Simulation summary

formula	functional	calculated E_gap [eV]
defect chalcopyrite Al2HgTe4	HSE06 hybrid DFT	1.93